DFT results

AlSb (F-43m), As interstitial (As_i) / HSE06 / distance from the As atom to its nearest neighbour, Al (charge +1): 2.64 Å / distance from the As atom to its nearest neighbour, Al (charge 0): 2.40 Å / distance from the As atom to its nearest neighbour, Al (charge -1): 2.34 Å
ScAl7N8 (Cm), interstitial As, an ordered alloy / DD-RSH-CAM (remark: the guest may have taken a host atom's site) / distance from the As atom to its nearest neighbour, Al (charge -3): 2.26 Å